We ran PET-OMat-S (machine-learned potential) on LaLiZn2Al [Imm2] and found that its G_Hill is 18.35 GPa, its Young's modulus (Voigt–Reuss–Hill average) is 48.92 GPa, its Poisson's ratio (Voigt–Reuss–Hill average) is 0.333, its polycrystalline longitudinal sound velocity is 3.856 km s⁻¹, its polycrystalline transverse sound velocity is 1.930 km s⁻¹ and its θD from elastic constants is 235.6 K. We ran EAM (force field) on AgAl7 [Fm-3m] and found that its G_Hill is 26.65 GPa, its Young's modulus (Voigt–Reuss–Hill average) is 72.63 GPa, its stiffness matrix element C11 is 116.6 GPa, its stiffness matrix element C12 is 73.93 GPa, its stiffness matrix element C44 is 30.92 GPa and its Poisson's ratio (Voigt–Reuss–Hill average) is 0.363.